DFT results

Compound  Space group  System  Functional  Remark  Result
clean InP(110)  -  reaction Ga(C2H5)3(g) → Ga(C2H5)2* + C2H5* (dissociative adsorption; Ga(C2H5)2 goes to the P atom and C2H5 to the In atom) at two bonded surface atoms (bare In and bare P), 1.47 nm² cell  RPBE//r²SCAN+rVV10  not checked against measurements  adsorption energy before reaction (negative if bound) 0.06 eV; reaction energy (from the separated reactants to the product) -0.15 eV
the aqueous cleavage of the Si-Si bond of Si(NH2)3-SiH3 (a cluster model of silicon-rich nitride) by OH⁻  -  3 further explicit waters, etchant at 1 mol/L, associative path  ωB97M-V/SMD//B3LYP-D4  this method missed its lab check  gas-phase electronic part of the Gibbs energy barrier at 25 °C -76.5 kJ/mol; continuum solvation part of the Gibbs energy barrier at 25 °C 55.2 kJ/mol; zero-point part of the Gibbs energy barrier at 25 °C 18.6 kJ/mol; thermal enthalpy part of the Gibbs energy barrier at 25 °C -6.1 kJ/mol; entropic (-TΔS) part of the Gibbs energy barrier at 25 °C 66.7 kJ/mol
cubic nickel disilicide  Fm-3m  solute La atoms, element-rich limits at μi = μi(pure element) or where a vacancy formation energy reaches zero, other compounds neglected  optB86b-vdW on r²SCAN geometries  the same calculation in r2SCAN missed its lab check; this route is in doubt  equilibrium activation energy of diffusion by Si vacancies, from its most stable site (Ni-rich) -0.88 eV; equilibrium activation energy of diffusion by Si vacancies, from its most stable site (Si-rich) -0.39 eV
amorphous Ta2O5 with 4.7 OH per nm²  -  reaction O-H* + O-Ti(OiPr)3* → (O)2Ti(OiPr)2* + iPrOH (later ligand exchange; following O-H* + Ti(OiPr)4 → O-Ti(OiPr)3* + iPrOH; the grafted Ti is bonded to two O and one OH of the surface), 1.27 nm² cell  r²SCAN+rVV10  not checked against measurements; one patch of a glass that a learned potential made  desorption energy of the gaseous product 1.86 eV